Computed values

| compound | system | method | d(Si–F) for the bond to the leaving group [angstrom] | absolute value of the imaginary frequency [cm⁻¹] | Si···O distance for the bond being formed [angstrom] | entering group–reaction centre–leaving group angle [°] |
|---|---|---|---|---|---|---|
| first transition state in the aqueous cleavage of the Si-F bond of Si(OH)2F-F by acid hydrolysis with H3O⁺ | 3 further explicit waters, etchant at 1 mol/L, associative path; at this point: Si-O forms | B3LYP-D4/C-PCM | 1.608 | 82 | 2.619 | 176 |